formula, space group, functional, result
"Si:B (N_B = 10^18 cm⁻³, T_growth = 650 °C)", -, VASP (PBEsol with hybrid band edges), log10 of the holes per cm³ 17.95; log10 of the solubility per cm³ 18.58; supersaturation -0.190 eV
MgPt2, "Pnma, #62", r2SCAN meta-GGA, net moment 0.0 μB/atom